Simulation summary

When F on O's site next to F on O's site in rhombohedral LaAlO3 (R-3c) is calculated with PBE0, the binding energy (positive if they attract) (F_O(+1) + F_O(+1) → F_O–F_O(+2)) is -0.21 eV.
When the Y-vacancy pair (YHf–VO) in monoclinic hafnium oxide (No. 14) is calculated with HSE, the binding energy (positive if they attract) (Fermi level at mid-gap) is 0.78 eV, the binding energy (positive if they attract) (Fermi level at the conduction band's bottom) is -0.26 eV and the binding energy (positive if they attract) (between neutral defects) is 4.09 eV.
We ran HSE on S on O's site next to interstitial Zn in wurtzite ZnO (P63mc) and found that its binding energy (positive if they attract) (S_O(0) + Zn_i(+2) → S_O–Zn_i(+2)) is 0.24 eV.
We ran r²SCAN on S on O's site next to a vacancy of O in β-Ga2O3 (C2/m) (remark: S_O–v_O(+6) may not be converged; the host may rearrange around S_O–v_O(+6); S_O(+4) may not be converged; the host may rearrange around S_O(+4)) and found that its binding energy (positive if they attract) (S_O(+4) + v_O(+2) → S_O–v_O(+6)) is -1.84 eV.